Within PBEsol, a pseudomorphic double layer of nickel on the (111) surface of copper (remark: the added element's arrangement is assumed) is found to have a work function φ of 5.16 eV. Within RPBE on rescaled PBEsol geometries, the (01-14) surface of Ru (space group P63/mmc) (unreconstructed, vicinal to (0001)) (remark: not checked against measurements) is found to have a work function φ of 4.34 eV. In experiments on Ru (hcp, P63/mmc), the work function is 4.71 eV (298 K).